Crystal, Space group, Case, Functional, Remark, Result
ordered Ge0.5Si0.5O2, C2221, "antimony substituting for germanium, 1 in 4", DFT (LDA), -, net magnetic moment of the simulation cell (spin only) 1 μ_B; maximum site-projected spin moment 0.459 μ_B
rock-salt ZrN, Fm-3m, "neutral N interstitial, 32-atom cell, Zr-rich", DFT-PBEsol, -, E_form 6.96 eV
C, -, "Si substituting for C in a sheet, 1 in 32", PBE+D4, doubtful, VBM depth below vacuum 4.47 eV
Na2ZnGeO4, C2/m, "indium substituting for zinc, 1 in 4", DFT-PBE, -, substitutional energy 1.17 eV
Ta5As4 (tantalum arsenide), I4/m, -, revPBE, doubtful: it includes the strain energy of another functional's geometry, ΔEf -0.42 eV/atom
zincblende Si0.5Ge0.5(110) surface, -, "3.9 Å film, hydrogen-capped", SevenNet-0 (machine-learned potential), -, surface energy referenced to the bulk and molecular H2 0.080 J/m2
Co2CuAl, -, "(001) film, about 8 Å thick (on the ordered crystal's own axes)", DFT-PBEsol, -, electron work function 4.81 eV
half-Heusler YNiBi(110) surface, -, 6.8 Å film, DFT-PBEsol, doubtful, electron work function 3.73 eV